When galaxite (MnAl$_2$O$_4$) (u: 6.6, double counting: following, kelvin: 600) is calculated with PBEsol+DMFT at 600 K with U = 6.6 eV, the smaller of the magnetic-ion shares of the valence and conduction band edge states in DMFT, taken as 0 when no gap exists or a wide band sets it is 0.0 %.
We ran HSE06+D3 on V(OH)2 (P-3m1) and found that its formation energy per atom is -1.61 eV per atom.
When rhombohedral TlCoCl$_3$ (R-3c) (transition: Néel) is calculated with r²SCAN+U fit to orders, the Curie-Weiss temperature from energy mapping is -330 K, the spin-wave bandwidth (total-energy mapping method) is 48 meV and the spin-wave velocity v$_{sw}$ from exchange constants fitted to different magnetic orders is 20.6 km/s.
When CsNiI3 (Pm-3m) (transition: Néel) is calculated with r²SCAN+U fit to orders, the Curie-Weiss temperature from energy mapping is -783 K, the spin-wave bandwidth (total-energy mapping method) is 135 meV and the spin-wave velocity v$_{sw}$ from exchange constants fitted to different magnetic orders is 65.1 km/s. In experiments on CsNiI3 (P63/mmc), the Curie-Weiss temperature is -250 K (Curie-Weiss fit above 190 K, magnetic susceptibility).
We ran PBE on tetragonal RbSrBi (P4/nmm) and found that its cell volume per atom is 49.0 Å^3/atom.
We ran PBE on orthorhombic BaTe$_2$O$_6$ (Cmcm) and found that its cell volume per atom is 15.4 Å^3/atom.
When rhombohedral KAu$_3$(CN)$_4$ (R-3m) is calculated with PBEsol, the mass density is 5.05 g/cm^3.
When orthorhombic Ca$_2$VO$_4$ (Cmce) is calculated with r2SCAN, the cell volume per atom is 11.8 Å^3/atom.